DFT results

| Formula | Symmetry | Method | Result |
|---|---|---|---|
| coronene (C24H12) | - | r²SCAN + spin-orbit coupling | energy separation of the spin-split valence bands 0.00 meV; linear spin-splitting coefficient for holes 0.00 eV Å; conduction band spin-splitting energy 0.00 meV; spin-splitting coefficient αCB 0.00 eV Å |
| Cs2YbBr2F2 | I4/mmm | r²SCAN + spin-orbit coupling | energy separation of the spin-split valence bands 0.00 meV; linear spin-splitting coefficient for holes 0.00 eV Å; conduction band spin-splitting energy 0.00 meV; spin-splitting coefficient αCB 0.00 eV Å |
| SbPCl4F6 | P4/n | r²SCAN + spin-orbit coupling | energy separation of the spin-split valence bands 0.00 meV; linear spin-splitting coefficient for holes 0.00 eV Å; conduction band spin-splitting energy 0.00 meV; spin-splitting coefficient αCB 0.00 eV Å |
| K2Al2H2O3 | C2/m | r²SCAN + spin-orbit coupling | energy separation of the spin-split valence bands 0.00 meV; linear spin-splitting coefficient for holes 0.00 eV Å; conduction band spin-splitting energy 0.00 meV; spin-splitting coefficient αCB 0.00 eV Å |
| C13H9ClCu2N4 | P-1 | r²SCAN + spin-orbit coupling | energy separation of the spin-split valence bands 0.00 meV; linear spin-splitting coefficient for holes 0.00 eV Å; conduction band spin-splitting energy 0.00 meV; spin-splitting coefficient αCB 0.00 eV Å |
| Au2SCl2 | P-1 | r²SCAN + spin-orbit coupling | energy separation of the spin-split valence bands 0.00 meV; linear spin-splitting coefficient for holes 0.00 eV Å; conduction band spin-splitting energy 0.00 meV; spin-splitting coefficient αCB 0.00 eV Å |
| SrLaAsS | R3m | r²SCAN + spin-orbit coupling | energy separation of the spin-split valence bands 0.00 meV; conduction band spin-splitting energy 0.00 meV; spin-splitting coefficient αCB 0.14 eV Å |
| K2Mg3H8 | C2/m | r²SCAN + spin-orbit coupling | energy separation of the spin-split valence bands 0.00 meV; linear spin-splitting coefficient for holes 0.00 eV Å; conduction band spin-splitting energy 0.00 meV; spin-splitting coefficient αCB 0.00 eV Å |
| wurtzite GaP | P63mc | r²SCAN + spin-orbit coupling | energy separation of the spin-split valence bands 0.00 meV; conduction band spin-splitting energy 0.00 meV |
| Cs2GeTeS2 | C2/m | r²SCAN + spin-orbit coupling | energy separation of the spin-split valence bands 0.00 meV; linear spin-splitting coefficient for holes 0.00 eV Å; conduction band spin-splitting energy 0.00 meV; spin-splitting coefficient αCB 0.00 eV Å |
| thallium hexachlorostannate | Fm-3m | r²SCAN + spin-orbit coupling | energy separation of the spin-split valence bands 0.00 meV; linear spin-splitting coefficient for holes 0.00 eV Å; conduction band spin-splitting energy 0.00 meV; spin-splitting coefficient αCB 0.00 eV Å |
| Cs2CaCe2Se6 | C2/m | r²SCAN + spin-orbit coupling | energy separation of the spin-split valence bands 0.00 meV; linear spin-splitting coefficient for holes 0.00 eV Å; conduction band spin-splitting energy 0.00 meV; spin-splitting coefficient αCB 0.00 eV Å |
| Bi2O3 | Fdd2 | r²SCAN + spin-orbit coupling | energy separation of the spin-split valence bands 0.00 meV; linear spin-splitting coefficient for holes 0.11 eV Å; conduction band spin-splitting energy 380 meV; spin-splitting coefficient αCB 1.6 eV Å |
| Sr2CeThN4 | P2/m | r²SCAN + spin-orbit coupling | energy separation of the spin-split valence bands 0.00 meV; linear spin-splitting coefficient for holes 0.00 eV Å; conduction band spin-splitting energy 0.00 meV; spin-splitting coefficient αCB 0.00 eV Å |
| RbMgAsI6 | P312 | r²SCAN + spin-orbit coupling | energy separation of the spin-split valence bands 180 meV; conduction band spin-splitting energy 84 meV |
| Ba4SnS5 | I4 | r²SCAN + spin-orbit coupling | energy separation of the spin-split valence bands 0.00 meV; conduction band spin-splitting energy 0.00 meV |
| Pb2CdO2ICl | Cm | r²SCAN + spin-orbit coupling | energy separation of the spin-split valence bands 100 meV; linear spin-splitting coefficient for holes 0.75 eV Å; conduction band spin-splitting energy 19 meV; spin-splitting coefficient αCB 0.37 eV Å |
| SrAl2Cl8 | P2/c | r²SCAN + spin-orbit coupling | energy separation of the spin-split valence bands 0.00 meV; linear spin-splitting coefficient for holes 0.00 eV Å; conduction band spin-splitting energy 0.00 meV; spin-splitting coefficient αCB 0.00 eV Å |
| C11H13N5O4S | P-1 | r²SCAN + spin-orbit coupling | energy separation of the spin-split valence bands 0.00 meV; linear spin-splitting coefficient for holes 0.00 eV Å; conduction band spin-splitting energy 0.00 meV; spin-splitting coefficient αCB 0.00 eV Å |
| NaCdAlCl6 | P312 | r²SCAN + spin-orbit coupling | energy separation of the spin-split valence bands 12 meV; linear spin-splitting coefficient for holes 0.06 eV Å; conduction band spin-splitting energy 0.00 meV |
| AlTiTaO6 | P-31c | r²SCAN + spin-orbit coupling | energy separation of the spin-split valence bands 0.00 meV; linear spin-splitting coefficient for holes 0.00 eV Å; conduction band spin-splitting energy 0.00 meV; spin-splitting coefficient αCB 0.00 eV Å |
| barium pyroborate | P21/c | r²SCAN + spin-orbit coupling | energy separation of the spin-split valence bands 0.00 meV; linear spin-splitting coefficient for holes 0.00 eV Å; conduction band spin-splitting energy 0.00 meV; spin-splitting coefficient αCB 0.00 eV Å |
| Ba4TiAs4 | P-43n | r²SCAN + spin-orbit coupling | energy separation of the spin-split valence bands 3 meV; conduction band spin-splitting energy 0.00 meV |
| Te2Se | P63mc | r²SCAN + spin-orbit coupling | energy separation of the spin-split valence bands 87 meV; conduction band spin-splitting energy 150 meV; spin-splitting coefficient αCB 2.3 eV Å |
| Ag2MgSiTe4 | I-42m | r²SCAN + spin-orbit coupling | energy separation of the spin-split valence bands 1 meV; linear spin-splitting coefficient for holes 0.16 eV Å; conduction band spin-splitting energy 0.00 meV; spin-splitting coefficient αCB 0.08 eV Å |
| C10H7Cl2NO | P-1 | r²SCAN + spin-orbit coupling | energy separation of the spin-split valence bands 0.00 meV; linear spin-splitting coefficient for holes 0.00 eV Å; conduction band spin-splitting energy 0.00 meV; spin-splitting coefficient αCB 0.00 eV Å |
| AsF5 | P63/mmc | r²SCAN + spin-orbit coupling | energy separation of the spin-split valence bands 0.00 meV; linear spin-splitting coefficient for holes 0.00 eV Å; conduction band spin-splitting energy 0.00 meV; spin-splitting coefficient αCB 0.00 eV Å |
| Rb3LiCr2O8 | P-3m1 | r²SCAN + spin-orbit coupling | energy separation of the spin-split valence bands 0.00 meV; linear spin-splitting coefficient for holes 0.00 eV Å; conduction band spin-splitting energy 0.00 meV; spin-splitting coefficient αCB 0.00 eV Å |
| CsTl2InCl4 | P2/m | r²SCAN + spin-orbit coupling | energy separation of the spin-split valence bands 0.00 meV; linear spin-splitting coefficient for holes 0.00 eV Å; conduction band spin-splitting energy 0.00 meV; spin-splitting coefficient αCB 0.00 eV Å |
| Ta4OTe9I4 | C2/c | r²SCAN + spin-orbit coupling | energy separation of the spin-split valence bands 0.00 meV; linear spin-splitting coefficient for holes 0.00 eV Å; conduction band spin-splitting energy 0.00 meV; spin-splitting coefficient αCB 0.00 eV Å |
| PaTiO4Cl | C2/m | r²SCAN + spin-orbit coupling | energy separation of the spin-split valence bands 0.00 meV; linear spin-splitting coefficient for holes 0.00 eV Å; conduction band spin-splitting energy 0.00 meV; spin-splitting coefficient αCB 0.00 eV Å |
| BaCaGa4O8 | P-31m | r²SCAN + spin-orbit coupling | energy separation of the spin-split valence bands 0.00 meV; linear spin-splitting coefficient for holes 0.00 eV Å; conduction band spin-splitting energy 0.00 meV; spin-splitting coefficient αCB 0.00 eV Å |